monoclinic Al3CuTi2 [Cm, no. 8], Zn dopant on an Al site (Zn_Al) (next to 4 Al, 2 Cu and 6 Ti), 8.33% Zn-doped by PBE -> density of states within about 0.4 eV of the Fermi level 0.752 states/eV per atom